Simulation summary

- rutile SnO2 (space group P4_2/mnm, tetragonal), Re at the Sn position, charge +2, spin 1/2, about D2h symmetry, nucleus: Re with 6 O at 1.89 to 1.94 Å, part of the defect and with the most spin: DD-PBE0 on HSE06 geometries (remark: transition-metal guests' couplings missed their lab check; the orbital term is left out, and may be large) anisotropic ¹⁸⁷Re hyperfine constant b (A∥ = a + 2b) -240 MHz